Simulation summary

ZnSn0.375Ge0.625P2 (space group I-42d, tetragonal), configurationally random alloy | r2SCAN | mixing energy: 9.6 meV per atom | interaction parameter of mixing Ω_mix: 0.163 eV per shared site | mass density: 4.31 g/cc | excess volume relative to Vegard's law: 0.1 %
CoRu (space group Pmma), (100) surface, ending in CoRu over CoRu | r2SCAN | μ_loc (topmost Co atoms): 1.87 Bohr magnetons | μ_loc (topmost Ru atoms): 0.47 Bohr magnetons
Y3PtIn3Sn2 (space group P-62m), neutral Pt vacancy, Pt-rich | r2SCAN | E_f: 1.76 eV
wurtzite GaN, Be-on-Ga substitution adjacent to an Al-on-Ga substitution | r2SCAN | (-/0) charge transition level above the VBM: -0.05 eV